DFT results

r²SCAN run on Zr3O (space group R-3c), Co substituting for Zr, 1 in 24 finished: lattice constant a = 5.652 Å, lattice constant c = 15.48 Å, mean distance from the doped site to its 2 nearest neighbours = 2.618 Å, change in volume per atom = -0.732 %
r²SCAN run on In2Al3P3As2 (space group Imm2) finished: lattice constant a = 4.031 Å, lattice constant b = 4.051 Å, lattice constant c = 28.68 Å
r²SCAN run on strontium aluminum oxide SrAl4O7 (space group C2/c), K_{Sr}, 1 in every 4 substituted finished: lattice constant a = 13.07 Å, lattice constant b = 9.142 Å, lattice constant c = 5.526 Å, mean distance from the doped site to its 7 nearest neighbours = 2.765 Å, change in volume per atom = 1.303 %
r²SCAN run on cadmium mercury zinc sulfide Cd2HgZn3S6 (space group P3m1), Cu_{Zn} (site 1 of 3), 1 in every 12 substituted finished: lattice constant a = 3.956 Å, lattice constant c = 19.78 Å, mean distance from the doped site to its 4 nearest neighbours = 2.341 Å, change in volume per atom = -0.446 %
GGA-PBEsol run on L10 NiFe (space group P4/mmm) finished: lattice constant a = 2.473 Å, lattice constant c = 3.523 Å [experiment: a = 2.533, c = 3.582 Å (tetrataenite, X-ray diffraction)]
GGA-PBEsol run on iron gallium silicide Fe6GaSi (space group P4/mmm), Os_{Fe} (site 2 of 3), 16.7% Os-doped finished: lattice constant a = 3.901 Å, lattice constant c = 5.991 Å, mean distance from the doped site to its 8 nearest neighbours = 2.516 Å, change in volume per atom = 3.932 %
r²SCAN run on HfPd4Al3 (space group R-3m) finished: lattice constant a = 4.414 Å, lattice constant c = 21.75 Å, density = 9.299 g/cm³, mean distance to the nearest neighbour = 2.632 Å, shortest distance between two atoms = 2.574 Å
GGA-PBEsol run on gallium oxide GaO, (110) thin film, roughly 9 angstroms thick finished: lattice constant a = 4.894 Å, lattice constant b = 8.694 Å, mean distance to the nearest neighbour = 1.861 Å, height between the outermost atoms = 7.563 Å
GGA-PBEsol run on uranium scandium sulfide UScS3 (space group Cmcm), As_{S} (site 1 of 2), 5.56% As-doped finished: lattice constant a = 3.663 Å, lattice constant b = 12.03 Å, lattice constant c = 8.958 Å, mean distance from the doped site to its 4 nearest neighbours = 2.731 Å, change in volume per atom = 0.557 %
r2SCAN+D3(BJ) run on HfSnS3Te (space group P3m1), As substituting for S (site 2 of 3), 1 in 12 finished: lattice constant a = 3.734 Å, lattice constant c = 12.55 Å, mean distance from the doped site to its 3 nearest neighbours = 2.636 Å, change in volume per atom = 0.809 %
r²SCAN run on B5P2As2Sb (space group R3m), Si_{As} (site 2 of 2), 1 in every 6 substituted finished: lattice constant a = 3.372 Å, lattice constant c = 41.57 Å, mean distance from the doped site to its 4 nearest neighbours = 2.042 Å, change in volume per atom = -0.625 %
r²SCAN run on YSc7 intermetallic (space group Fm-3m) finished: lattice constant a = 9.406 Å
GGA-PBEsol run on Cu3AsS4 (space group Pmn21), Te_{Cu} (site 2 of 2), 1 in every 12 substituted finished: lattice constant a = 7.464 Å, lattice constant b = 6.382 Å, lattice constant c = 6.191 Å, mean distance from the doped site to its 4 nearest neighbours = 2.715 Å, change in volume per atom = 4.098 %
GGA-PBEsol run on full-Heusler FeCo2Ga, Sb_{Fe}, 1 in every 8 substituted finished: lattice constant a = 5.684 Å, mean distance from the doped site to its 8 nearest neighbours = 2.504 Å, change in volume per atom = 2.561 %
r²SCAN run on Zr6RhBi2 intermetallic (space group P-62m), Pb_{Bi}, 1 in every 6 substituted finished: lattice constant a = 7.979 Å, lattice constant c = 3.682 Å, mean distance from the doped site to its 9 nearest neighbours = 3.060 Å, change in volume per atom = -0.051 %
r²SCAN run on zinc telluride ZnTe, Ca_{Zn}, 1 in every 16 substituted finished: lattice constant a = 6.174 Å, mean distance from the doped site to its 4 nearest neighbours = 2.977 Å, change in volume per atom = 2.961 %
r²SCAN run on SrLaGe4 (space group I-4m2) finished: lattice constant a = 4.577 Å, lattice constant c = 14.15 Å
r2SCAN+D3(BJ) run on indium selenide InSe (space group P-1) finished: lattice constant a = 4.103 Å, lattice constant b = 4.757 Å, lattice constant c = 6.212 Å, density = 5.995 g/cm³, mean distance to the nearest neighbour = 2.677 Å, mean distance from Se to its 3 nearest neighbours = 2.683 Å [experiment: InSe (phase not stated): density = 5560 kg/m³]
r²SCAN run on lanthanum cobalt aluminum silicide La3CoAl3Si2 (space group P-62m) finished: lattice constant a = 7.175 Å, lattice constant c = 4.371 Å, density = 5.222 g/cm³, mean distance to the nearest neighbour = 2.801 Å, shortest distance between two atoms = 2.703 Å
r²SCAN run on Hf3TaRu4 intermetallic (space group P4/mmm) finished: lattice constant a = 3.210 Å, lattice constant c = 12.83 Å
r²SCAN run on MgZrRhCu (space group F-43m) finished: lattice constant a = 6.383 Å
r²SCAN run on Nb3Al2 (space group P4/mbm) finished: lattice constant a = 6.999 Å, lattice constant c = 3.493 Å, density = 6.457 g/cm³, mean distance to the nearest neighbour = 2.603 Å, shortest distance between two atoms = 2.488 Å
r²SCAN run on Hf4GaC2Se (space group P-6m2), Si substituting for Ga, 1 in 4 finished: lattice constant a = 3.356 Å, lattice constant c = 13.08 Å, mean distance from the doped site to its 6 nearest neighbours = 2.895 Å, change in volume per atom = -0.637 %
r²SCAN run on zirconium palladium arsenide ZrPd7As2 (space group I4/mmm), W_{Zr}, 1 in every 5 substituted finished: lattice constant a = 4.036 Å, lattice constant c = 20.16 Å, mean distance from the doped site to its 12 nearest neighbours = 2.775 Å, change in volume per atom = -0.486 %
GGA-PBEsol run on Sr2GeO4 (space group P21/c) finished: lattice constant a = 5.822 Å, lattice constant b = 7.186 Å, lattice constant c = 11.02 Å, β of the conventional cell = 116.7 °
HSE run on MgCd3S2Se2 (space group Amm2) finished: lattice constant a = 4.215 Å, lattice constant b = 8.439 Å, lattice constant c = 11.91 Å
r²SCAN run on Ag2HgGeTe4 (space group I-4) finished: lattice constant a = 6.430 Å, lattice constant c = 12.52 Å
r²SCAN run on calcium gold germanide CaAu2Ge2 (space group I4/mmm), As_{Ge}, 1 in every 10 substituted finished: lattice constant a = 4.440 Å, lattice constant c = 10.42 Å, mean distance from the doped site to its 5 nearest neighbours = 2.705 Å, change in volume per atom = 0.425 %
r²SCAN run on filled skutterudite LaRu4As12 (space group Im-3), Ir_{Ru}, 1 in every 8 substituted finished: lattice constant a = 8.547 Å, mean distance from the doped site to its 6 nearest neighbours = 2.476 Å, change in volume per atom = 0.089 %
r²SCAN run on ordered Sc0.75Al0.25N (space group Pmmm), Ti_{Sc} (site 2 of 2), 1 in every 12 substituted finished: lattice constant a = 3.082 Å, lattice constant b = 4.426 Å, lattice constant c = 6.166 Å, mean distance from the doped site to its 6 nearest neighbours = 2.126 Å, change in volume per atom = -1.504 %
r²SCAN run on powellite (CaMoO4), N_{O}, 12.5% N-doped finished: lattice constant a = 5.256 Å, lattice constant c = 11.49 Å, mean distance from the doped site to its nearest neighbour = 1.840 Å, change in volume per atom = 1.626 %
GGA-PBEsol run on TiCoCu intermetallic (space group P4/nmm), Pd_{Cu}, 1 in every 8 substituted finished: lattice constant a = 3.052 Å, lattice constant c = 8.071 Å, mean distance from the doped site to its 14 nearest neighbours = 2.758 Å, change in volume per atom = 1.362 %